crystal  symmetry  system  method  E_strain [meV per atom]  uniaxial normal stress (compression negative) [GPa]
ordered GeS0.25Se0.75  Pm  +2.4% uniaxial strain along [100]  rVV10  0.788  0.416